DFT results

Ni16Ti7SiO32 in P-43m by HSE06 (remark: the magnetic order is undecided) => site magnetic moment (max.) 1.71 μ_B, μ0M 0.00 T
AgSc7B24O48 in P1 by r²SCAN => incompressibility 41 GPa
TaNbS4 in Pm, (10-2) surface by r2SCAN+rVV10 (remark: may be polar) => E_surf 0.71 J m-2
La5AgTe4 (lanthanum silver telluride) in C2/m, (31-1) facet by r²SCAN => work function Φ 2.77 eV
V2GaC MAX phase, O at an interstitial site (O_i) by r²SCAN => single-atom oxygen binding energy in the host 1.97 eV, relaxation volume Ω_rel of an interstitial oxygen atom 6.6 Å^3, change in total cell magnetisation on addition of one oxygen atom 0.00 μ_B
Zr-Co compound Zr3Co in Cmcm, (021) facet by r²SCAN => E_surf 1.85 J m-2
Zr3BiTe (zirconium bismuth telluride) in P2_1/m by r2SCAN+rVV10 => formation enthalpy -0.68 eV per atom
TaMn2Al5 in I4/mmm by r²SCAN => theoretical density 6.09 g/cm^3, E_compound − E_competing phases 38 meV per atom, cohesive energy 4.36 eV per atom, N(EF) 0.51 per eV per atom
CsSrAsTe3 in P2_1/c by HSE06 => calculated minimum direct band gap 1.68 eV
Ca-Cu-Sn compound Ca3Cu4Sn4 in Immm, (121) facet by r²SCAN => E_surf 0.82 J m-2
Ba-Zn-In compound BaZnIn in C2/m, (001) facet by r²SCAN => E_surf 0.36 J m-2
CaHgO2 (calcium mercury oxide) in R-3m, (01-12) facet by PET-MAD, on structures that it relaxed and DFT didn't (remark: on (01−12), with the saddle 0.08 eV below the gas) => activation energy for dissociative chemisorption of H2O(g) (ML potential energies and geometries) 0.00 eV
Na4CoO3 in Cc, (001) surface by r2SCAN+U (remark: with the NH3 split) => cation-site NH3 adsorption energy -0.99 eV
Rb3BAs2 in C2/c by r²SCAN => incompressibility 17 GPa
Ca2BiCrO6 in Cmc21, (010) surface, atoms: as cut by r2SCAN+rVV10 => ionization potential (semilocal DFT) 5.00 eV, electron affinity (semilocal DFT) 4.54 eV
PbS (lead sulfide) in Cmcm by an optimally tuned hybrid (PBE-based, with a spin-orbit correction) => calculated direct–fundamental bandgap difference (optimally tuned hybrid functional) 0.00 eV